First-principles data

We ran r²SCAN on MnAcN2 in C2, no. 5 and found that its largest atomic moment is 3.18 μB, its magnetisation is 0.00 T and its lead of parallel spins over the best other order is -203 meV per magnetic atom.

We ran vdW-DF-cx on La2NI3 in P-1, no. 2 and found that its formation energy is -1.66 eV per atom.

We ran HSE on iron(III) sulfide in Cmc21, no. 36 and found that its calculated least direct gap is 1.79 eV.

When Al3O4 in P21/c, no. 14 is calculated with r²SCAN, the formation energy is -3.06 eV per atom.